Computed values

| formula | space group | method | mixing enthalpy with respect to Cmcm VB and Cmcm TiB [meV atom⁻¹] |
|---|---|---|---|
| Ti3VB4 (titanium vanadium boride) | No. 8 | RPA@r2SCAN | -2.562 |